Ru (P6_3/mmc), V substituting for Ru at the I2 intrinsic stacking fault on (0001) by r2SCAN (remark: not checked against measurements; the reference site may not be converged) -> ΔE_seg (site adjacent to the fault plane, nearest position, negative = segregation favored) -0.053 eV